tetragonal Ni2ScSi3 (I4/mmm, No. 139) by r2SCAN meta-GGA => DOS within ~0.4 eV of E_F 0.449 states/eV per atom